Calculated properties

Ba3MoO6 (space group C2/m), conduction-band electrons by r2SCAN+SOC → Seebeck coefficient at 900 K (doping 1e+18 per cm³) -712 μV/K, Seebeck coefficient at 900 K (doping 1e+19 per cm³) -514 μV/K, Seebeck coefficient at 900 K (doping 1e+20 per cm³) -320 μV/K, Seebeck coefficient at 900 K (doping 1e+21 per cm³) -144 μV/K